Computed values

## CuAlSSe (space group I212121, #24)
DFT-HSE06 results
calculated widest gap near the Fermi level: 2.629 eV
calculated gap between filled and empty levels: 2.629 eV

## Ge7Si2C3 (space group Cm, #8), neutral C-site vacancy (site 2 of 3), 36-atom supercell, referenced to the pure elements
r2SCAN+SOC results
remark: doubtful: it includes the strain energy of another functional's geometry
formation energy: 1.0 eV

## TaNbGe (space group Pnma, #62), In substituting for Ge, 1 out of 8
DFT-r2SCAN results
substitution energy: 2.0 eV

## LaBSiO5 stillwellite (space group P31, #144), neutral interstitial Cu atom, 24-atom simulation cell
r2SCAN+D3(BJ) results
remark: doubtful: the result may have an error that comes from the set-up or the analysis
largest spin moment on one atom: 0.090 μB